Crystal; Space group; Method; Result
Pd12Mn3Mo; P4/mmm; r²SCAN; "Mo 4d PDOS at EF (states/eV/Mo atom) 1.47; Mn 3d PDOS at EF (states/eV/Mn atom) 0.17; Pd 4d PDOS at EF (states/eV/Pd atom) 0.54"
VHg3O2F6; C2/m; r²SCAN+U+rVV10; cell volume per atom 14.0 Å³ per atom